Simulation summary

| crystal | symmetry | case | functional | remark | result |
|---|---|---|---|---|---|
| interstitial H in a non-crystalline In-Ga-Zn mixed oxide (In:Ga:Zn = 1:2:1 by moles of metal) | - | EF at CBM, ½H2 as reference state, 171-atom structure no. 3 | r2SCAN | a learned potential made the glass; not checked against measurements; includes a lasting rearrangement of the glass | formation energy at the energetically preferred site for a hydroxyl beside a pair of trapped electrons, net charge -1 0.66 eV |
| α-Al2O3 | R-3c | vacancy of O, charge -2, atom: Al with 3 O at 1.97 to 2.16 Å and 2 Al at 2.48 Å, 1.1 Å from the defect | HSE06 ΔSCF on r²SCAN geometries | such values missed their lab check, which had only other elements | Al 2p core-electron binding energy shift (ΔCEBE) relative to the pristine lattice -3.02 eV |
| the reaction AlH(CH3)F* → Al(CH3)F* + H* on Al/Ir-terminated IrAl(110) | - | - | harmonic transition-state theory on r²SCAN+rVV10//rev-vdW-DF2 | the same calculation in rev-vdW-DF2 missed its lab check on barriers; no saddle was found on the path | log10(k_rev/s⁻¹) at 300 °C, per site at unit coverages 12.0; log10 of the probability of reaction per surface impingement from the gas at 300 °C 0.0 |
| 5-layer stack of MoS2 in AbA BaB CbC BcB CbC stacking | - | stacking notation starts at the bottom, capitals mark anions | HSE06 on r²SCAN+rVV10 geometries | not checked against measurements | E_CBM at K w.r.t. the vacuum above the top surface -4.219 eV; fraction of the CBM state localized on layer 1 from the bottom 0.00 %; fraction of the CBM state localized on layer 2 from the bottom 0.00 %; fraction of the CBM state localized on layer 3 from the bottom 50 %; fraction of the CBM state localized on layer 4 from the bottom 50 %; fraction of the CBM state localized on layer 5 from the bottom 0.00 % |